Ruddlesden-Popper Sr3Cr2O7 in I4/mmm by r2SCAN+U (remark: the magnetic order is undecided) -> magnetic moment 0.00 μ_B/atom
SrCuBi in P63/mmc, (0001) surface by r2SCAN -> γ_surf 0.84 J m⁻²
intermetallic La2Cu2Pb in Cmmm by r2SCAN -> magnetic moment 0.00 μ_B/atom
Ca4ZrN4 (calcium zirconium nitride) in P-1, (01-1) surface plane by r2SCAN -> IP 2.48 eV
AlV2O4 (aluminum vanadium oxide) in Fd-3m by r2SCAN -> maximum on-site magnetic moment 1.77 μB, magnetization 0.00 T, magnitude of the spin polarization at the Fermi level 0.00 %, E(lowest non-FM order) − E(FM) -219 meV per magnetic atom
LiYRuH6 (lithium yttrium ruthenium hydride) in F-43m by r2SCAN -> average H2 desorption energy for complete release 1.65 eV per molecule, theoretical weight loss on complete H2 release 2.98 %
ScMoSi (scandium molybdenum silicide) in P-62m, (21-30) surface plane by r2SCAN -> γ_surf 2.13 J m⁻²
half-Heusler LiCdP in F-43m by r2SCAN -> B0 59 GPa
Sr2CaP2 in Cmc21 by LAK -> magnetic moment 0.00 μ_B/atom
Sr2Mn2O5 (strontium manganese oxide) in Pbam by PBEsol+DMFT at 600 K, paramagnetic -> maximum DMFT instantaneous local moment √⟨m_z²⟩ 3.95 μB, largest PM-state long-lived site magnetic moment along one axis calculated with DMFT 3.85 μB, DMFT band gap in the paramagnetic phase 1.37 eV
Mg3Ni7As4 in C2/m, (100) surface, no spin by r2SCAN -> electron work function 4.38 eV
beta-manganous sulfide by r2SCAN+rVV10 -> shear modulus of elasticity 17 GPa, elastic modulus 47 GPa
Heusler Co2MnSn, (110) surface plane by PBEsol -> electron work function 4.59 eV
CuAl2-type Zr2Ni, ISPIN = 1 by r2SCAN -> theoretical density 7.29 g/cc, atomisation energy per atom 5.65 eV per atom, density of states at the Fermi level 0.943 per eV per atom; vs experiment: Zr2Ni (I4/mcm): density 7.234 g/cm³ (single crystal, 293 K)
double perovskite Ba2MgMoO6 by r2SCAN -> atomic volume 13.3 Å³ per atom
MgMnO3 (magnesium manganese oxide) in R-3 by HSE06 -> calculated lowest direct bandgap 4.31 eV, theoretical density 4.41 g/cc, ΔE vs. competing phases 3 meV atom⁻¹
yttrium orthoscandate in Pnma by evGW0 -> calculated E_gap 7.49 eV; vs experiment: YScO3 (amorphous): band gap 6.0 eV (film)
intermetallic TiTa8 in I4/mmm by r2SCAN (remark: the magnetic order is undecided) -> maximum on-site magnetic moment 0.55 μB, magnetization 0.00 T, magnitude of the spin polarization at the Fermi level 0.00 %, E(lowest non-FM order) − E(FM) -7 meV per magnetic atom
KFe2GeN in Cmcm by r2SCAN -> atomic volume 16.0 Å³ per atom
Na3BN2 in P21/c by derived from diffusion Monte Carlo on cohesion (with LDA's fixed nodes) and from the RPA on formation and cohesion (on r2SCAN's orbitals) -> cohesive energy missed by the RPA 0.15 eV per atom
intermetallic HfCoSn in P-62m by r2SCAN -> maximum on-site magnetic moment 1.24 μB, magnetization 0.00 T, magnitude of the spin polarization at the Fermi level 0.00 %, E(lowest non-FM order) − E(FM) -73 meV per magnetic atom
KCu2VS4 (potassium copper vanadium sulfide) in Ama2 by r2SCAN -> B0 26 GPa
HgAsP in R3m by HSE06 -> calculated lowest direct bandgap 1.57 eV
L12 Fe3Ga by r2SCAN -> B0 173 GPa